Relaxed structures from a DFT study of F on O's site next to Mg on Al's site in Al2O3 (R-3c)

They can include metastable forms, forms that only their symmetry keeps from distorting, and reference structures, such as a clean host or a free molecule. Many lattices were held, and may come from another functional. Learned potentials proposed many of the starting structures, and made any amorphous part.

A supercell with the defect (75 Al, 1 F, 1 Mg and 113 O atoms, charge +1, net moment 1 μB), relaxed in HSE06:
190
Lattice="4.7596 10.9917 -4.3321 7.1393 -9.6178 -4.3321 -11.8989 -1.374 -4.3321" pbc="T T T"
Al 0 0.005 -11.072
Al 0.005 -2.745 -10.591
Al -2.393 1.373 -10.574
Al 2.369 1.439 -10.562
O -3.102 -5.383 -9.763
O -0.923 -4.12 -9.754
O -3.108 -2.857 -9.752
O -0.722 -1.254 -9.751
O 4.017 -1.258 -9.773
O 1.481 0.011 -9.77
O -0.923 4.121 -9.752
O -3.11 5.384 -9.75
O 1.652 -2.854 -9.749
O -3.303 -0.004 -9.747
O 6.238 0.01 -9.731
O -0.737 1.265 -9.735
O 4.04 1.259 -9.737
O -3.115 2.862 -9.737
O 1.642 2.884 -9.725
Al -4.753 -5.495 -8.914
Al 0.004 -5.496 -8.901
Al -2.377 -1.374 -8.905
Al 2.364 -1.37 -8.896
Al 7.146 -1.376 -8.9
Al -4.765 2.741 -8.901
Al -0.01 2.754 -8.893
Al 4.763 2.76 -8.903
Al -2.369 6.865 -8.91
Al -4.8 8.151 -8.492
Al -2.373 -4.12 -8.426
Al 2.376 -4.117 -8.425
Al -4.755 -0.003 -8.425
Al -0.013 0.009 -8.419
Al 4.756 0.025 -8.39
Al 9.517 0.008 -8.427
Al -2.388 4.118 -8.418
Al 2.377 4.127 -8.416
Al -4.851 -8.25 -8.319
O -6.459 -8.351 -7.557
O -4.018 -6.782 -7.604
O 0.726 -6.758 -7.584
O -6.212 -5.507 -7.588
O -1.457 -5.495 -7.585
O 3.297 -5.488 -7.581
O -4.028 -4.245 -7.591
O 0.728 -4.23 -7.584
O 5.488 -4.237 -7.574
O -6.41 -2.641 -7.579
O -1.649 -2.634 -7.589
O 3.111 -2.627 -7.59
O 7.863 -2.631 -7.583
O -3.835 -1.379 -7.585
O 0.921 -1.363 -7.588
O 5.67 -1.37 -7.592
O 10.441 -1.36 -7.586
O -6.4 -0.117 -7.594
O -1.655 -0.11 -7.58
O 3.105 -0.108 -7.579
O 7.868 -0.11 -7.582
O -4.031 1.484 -7.583
O 0.727 1.487 -7.581
O 5.489 1.494 -7.573
O 10.249 1.497 -7.587
O -6.222 2.746 -7.579
O 3.3 2.75 -7.578
O 8.056 2.745 -7.582
O -1.46 2.751 -7.575
O -4.036 4.01 -7.579
O 0.724 4.013 -7.574
O 5.487 4.012 -7.583
O -6.416 5.608 -7.583
O -1.651 5.603 -7.584
O 3.104 5.61 -7.583
O -3.838 6.852 -7.592
O 0.924 6.869 -7.584
O -6.408 8.128 -7.585
O -1.63 8.124 -7.571
O -3.865 -9.589 -7.541
O -1.623 -8.365 -7.526
O -3.98 9.57 -7.446
Al -7.158 -6.854 -6.72
Al -2.365 -6.861 -6.731
Al 2.374 -6.864 -6.744
Al -4.754 -2.753 -6.744
Al -0.001 -2.744 -6.745
Al 4.757 -2.744 -6.739
Al 9.515 -2.708 -6.743
Al -7.116 1.356 -6.728
Al -2.385 1.374 -6.742
Al 2.376 1.38 -6.736
Al 7.139 1.375 -6.736
Al -4.768 5.489 -6.738
Al 0.001 5.499 -6.741
Al 4.755 5.497 -6.749
Al -2.266 9.609 -6.68
Al 2.406 -9.597 -6.259
Al -4.76 -5.496 -6.259
Al 0.004 -5.492 -6.257
Al 4.743 -5.484 -6.253
Al -7.125 -1.378 -6.257
Al -2.381 -1.375 -6.261
Al 2.379 -1.367 -6.251
Al 7.136 -1.37 -6.255
Al 4.762 2.75 -6.255
Al -4.758 2.752 -6.256
Al -0.008 2.751 -6.255
Al -9.446 2.856 -6.348
Al -2.378 6.849 -6.276
Al 2.376 6.874 -6.266
Al 7.133 6.853 -6.267
F -10.403 1.499 -5.471
O 4.044 -9.72 -5.417
O 1.655 -8.128 -5.415
O 6.468 -8.097 -5.394
O -0.921 -6.858 -5.405
O 3.846 -6.869 -5.414
O -3.111 -5.605 -5.424
O 1.656 -5.607 -5.419
O 6.429 -5.63 -5.415
O -5.486 -4.014 -5.42
O -0.728 -4.008 -5.421
O 4.03 -4.006 -5.413
O -3.298 -2.753 -5.422
O -8.062 -2.749 -5.399
O 1.458 -2.745 -5.425
O 6.217 -2.75 -5.42
O -10.274 -1.597 -5.435
O -5.474 -1.495 -5.416
O -0.732 -1.484 -5.423
O 4.031 -1.483 -5.416
O -7.774 0.105 -5.415
O -3.106 0.111 -5.415
O 1.648 0.12 -5.408
O 6.409 0.108 -5.42
O -5.662 1.388 -5.408
O -0.919 1.377 -5.406
O 3.833 1.38 -5.41
O -7.88 2.639 -5.416
O -3.108 2.637 -5.418
O 1.645 2.638 -5.412
O 6.412 2.634 -5.416
O -5.489 4.239 -5.416
O -0.732 4.236 -5.407
O 4.027 4.233 -5.418
O -3.304 5.499 -5.417
O 1.451 5.501 -5.418
O 6.212 5.486 -5.419
O -0.736 6.761 -5.414
O 4.025 6.754 -5.424
O 6.395 8.306 -5.425
O 1.65 8.358 -5.417
O 3.829 9.615 -5.42
Al 4.751 -8.245 -4.568
Al -2.378 -4.124 -4.58
Al 2.374 -4.118 -4.577
Mg -9.539 -0.008 -4.631
Al -4.76 -0.002 -4.58
Al -0.004 -0.006 -4.576
Al 4.762 0.004 -4.571
Al -2.392 4.126 -4.578
Al 2.376 4.125 -4.612
Al 4.738 8.232 -4.581
Al 2.378 -6.869 -4.09
Al -0.005 -2.751 -4.102
Al -4.746 -2.748 -4.098
Al 4.761 -2.749 -4.091
Al -7.145 1.36 -4.086
Al -2.392 1.367 -4.104
Al 2.386 1.381 -4.088
Al -0.007 5.503 -4.095
Al 4.772 5.496 -4.105
O 0.919 -4.125 -3.261
O -1.652 -2.858 -3.255
O 3.108 -2.859 -3.251
O 0.72 -1.26 -3.274
O -1.683 2.861 -3.259
O 3.109 5.419 -3.276
O 3.103 -5.382 -3.249
O -4.024 -1.258 -3.248
O -6.208 -0.009 -3.239
O -1.45 0.015 -3.24
O 3.303 0.006 -3.245
O -4.031 1.265 -3.247
O 0.746 1.293 -3.208
O 3.108 2.875 -3.232
O 0.925 4.125 -3.243
Al -0.076 2.77 -2.467
Al -2.374 -1.376 -2.412
Al 2.368 -1.375 -2.432
Al 0.004 -0.013 -1.92
